Calculated properties

Crystal	Method	Remark	Adsorption energy from the free atom (negative if bound) [eV]
single Mo adatom on one layer of pseudomorphic Zn on Cu(111)	r²SCAN+rVV10	this method missed its lab check on metal adatoms; functionals disagree on its spin; the added element's arrangement is assumed	-2.153
isolated Cu adatom on W(110) whose top layer contains Pb at a fraction of 1/4	r²SCAN+rVV10	this method missed its lab check on metal adatoms; the added element's arrangement is assumed	-3.591
isolated Mo adatom on Ru(0001) whose top layer contains Pt at a fraction of 1/4	RPBE	the same calculation in r2SCAN+rVV10 missed its lab check on metal adatoms; the added element's arrangement is assumed	-4.690
single Mo atom adsorbed on Mo(100)	DFT (PBEsol)	the same calculation in r2SCAN+rVV10 missed its lab check on metal adatoms; probably depends on the cell's size	-6.941
isolated Mo adatom on Rh(110)	DFT (PBEsol)	the same calculation in r2SCAN+rVV10 missed its lab check on metal adatoms; the adatom is metastable, as it's lower once it enters or rearranges the surface	-6.495
a single W adatom on Ir(111) under 3% of biaxial compression	RPBE	the same calculation in r2SCAN+rVV10 missed its lab check on metal adatoms	-5.678